{"compound": "InGaZnO4 (amorphous, low density, 5.53 g/cm³)", "system": "O atom (bonded to 2 Ga and 1 Zn; to 3 Ga and 1 Zn without the defect; 3.39 Å from the defect) at an O vacancy (charge +2; the missing O was bonded to 2 Ga and 1 Zn; nearest metals Ga at 1.8 Å, Zn at 2.0 Å, Ga at 2.1 Å, Ga at 3.3 Å and Ga at 3.7 Å)", "method": "HSE06 on r2SCAN geometries", "remark": "such values missed their lab check; a learned potential made the glass", "¹⁷O quadrupole coupling C_Q (eQV_zz/h) [MHz]": 5.40}